Crystal & Symmetry & Theory & Formation energy per atom [eV per atom] & lab value \\
\hline
orthorhombic mercury(II) sulfate & Pmn2$_{1}$ & r²SCAN+rVV10 & -1.19 & formation enthalpy -704.17 kJ/mol, or -1.2164 eV/atom (298 K) \\